{"compound": "BiCsS2", "space_group": "#166", "method": "PET-OMat-S (machine-learned potential)", "lowest optical-branch frequency at the BZ center (negative for an imaginary mode) [cm-1]": 40.33}
{"compound": "CaLaLiS3", "space_group": "C2/m", "method": "DFT-PBEsol", "lowest optical-branch frequency at the BZ center (negative for an imaginary mode) [cm-1]": 55.65, "mean high-frequency relative permittivity": 6.070, "directionally averaged long-wavelength refractive index": 2.464}
{"compound": "ZnCd2MgTe4", "space_group": "#160", "method": "DFT-r2SCAN", "lowest optical-branch frequency at the BZ center (negative for an imaginary mode) [cm-1]": 25.40}
{"compound": "ZnAgSr2", "space_group": "#123", "method": "SG4", "lowest optical-branch frequency at the BZ center (negative for an imaginary mode) [cm-1]": 59.05}
{"compound": "Mo5Ti", "space_group": "#65", "method": "DFT-PBEsol", "lowest optical-branch frequency at the BZ center (negative for an imaginary mode) [cm-1]": 192.3}
{"compound": "AlCu2Ni", "space_group": "#123", "method": "SevenNet-l3i5 (machine-learned potential)", "lowest optical-branch frequency at the BZ center (negative for an imaginary mode) [cm-1]": 159.5}
{"compound": "GaAsO4", "space_group": "F-43m", "method": "PET-OMAD-S (machine-learned potential)", "lowest optical-branch frequency at the BZ center (negative for an imaginary mode) [cm-1]": -156.8}
{"compound": "AlAgSiS4", "space_group": "#82", "method": "r²SCAN+D4", "lowest optical-branch frequency at the BZ center (negative for an imaginary mode) [cm-1]": 65.53, "mean high-frequency relative permittivity": 5.008, "directionally averaged long-wavelength refractive index": 2.238, "linear birefringence (e-ray index minus o-ray index)": -0.015}
{"compound": "CaCu5-type Pt5Sr", "system": "(10-10) in-plane biaxial strain of +1.2%", "method": "DFT-HSE06", "lowest optical-branch frequency at the BZ center (negative for an imaginary mode) [cm-1]": 59.05}
{"compound": "GaAl6BN8", "space_group": "F-43m", "system": "at 6 GPa", "method": "DFT-PBEsol", "lowest optical-branch frequency at the BZ center (negative for an imaginary mode) [cm-1]": 180.2, "directionally averaged lattice thermal conductivity κL at room temperature [W/mK]": 58.63, "average lattice thermal conductivity of the isotopically pure crystal at room temperature [W/mK]": 60.62}
{"compound": "CuNiLa2", "space_group": "#38", "method": "MACE-MPA-0 (machine-learned potential)", "lowest optical-branch frequency at the BZ center (negative for an imaginary mode) [cm-1]": 66.88}
{"compound": "BaBiO2I", "space_group": "I4mm", "method": "DFT-HSE06", "lowest optical-branch frequency at the BZ center (negative for an imaginary mode) [cm-1]": 49.00}
{"compound": "Y2CSe", "space_group": "#194", "method": "PET-OMAD-S (machine-learned potential)", "lowest optical-branch frequency at the BZ center (negative for an imaginary mode) [cm-1]": 68.56}
{"compound": "kesterite-type ZnCu2GeS4", "method": "DFT-r2SCAN", "lowest optical-branch frequency at the BZ center (negative for an imaginary mode) [cm-1]": 80.75, "directionally averaged lattice thermal conductivity κL at room temperature [W/mK]": 8.465, "κL perpendicular to c at room temperature [W/mK]": 8.361, "κL along the c axis at room temperature [W/mK]": 8.673, "average lattice thermal conductivity of the isotopically pure crystal at room temperature [W/mK]": 8.549}
{"compound": "KSbTe2", "space_group": "#99", "method": "BEEF-vdW", "lowest optical-branch frequency at the BZ center (negative for an imaginary mode) [cm-1]": -109.0}
{"compound": "GeSeS", "space_group": "#10", "system": "using the SiSeS cell parameters", "method": "r²SCAN+D3(BJ)", "lowest optical-branch frequency at the BZ center (negative for an imaginary mode) [cm-1]": 100.6}
{"compound": "SrRbH2F", "space_group": "#123", "method": "DFT-r2SCAN", "lowest optical-branch frequency at the BZ center (negative for an imaginary mode) [cm-1]": -37.86}
{"compound": "HfPbO3", "space_group": "#11", "method": "DFT-PBEsol", "lowest optical-branch frequency at the BZ center (negative for an imaginary mode) [cm-1]": 55.38, "directionally averaged lattice thermal conductivity κL at room temperature [W/mK]": 5.977, "average lattice thermal conductivity of the isotopically pure crystal at room temperature [W/mK]": 5.988}
{"compound": "CdPb4STe4", "space_group": "#166", "system": "(0001) in-plane biaxial strain of +0.8%", "method": "DFT-PBEsol", "lowest optical-branch frequency at the BZ center (negative for an imaginary mode) [cm-1]": 31.85}
{"compound": "FeMnB2", "space_group": "#38", "system": "(001) in-plane biaxial strain of +3%", "method": "DFT-r2SCAN", "lowest optical-branch frequency at the BZ center (negative for an imaginary mode) [cm-1]": 203.2}
{"compound": "SnCuNi2", "space_group": "#139", "system": "(001) in-plane biaxial strain of -2%", "method": "DFT-r2SCAN", "lowest optical-branch frequency at the BZ center (negative for an imaginary mode) [cm-1]": 143.5}
{"compound": "Sn3Te2Se", "space_group": "R32", "method": "optB88-vdW", "lowest optical-branch frequency at the BZ center (negative for an imaginary mode) [cm-1]": -96.82}
{"compound": "AlLa3C", "space_group": "#221", "method": "DFT-r2SCAN", "lowest optical-branch frequency at the BZ center (negative for an imaginary mode) [cm-1]": -257.2}
{"compound": "rhombohedral As2Te3", "system": "(0001) in-plane biaxial strain of +1.6%", "method": "BEEF-vdW", "lowest optical-branch frequency at the BZ center (negative for an imaginary mode) [cm-1]": -58.29}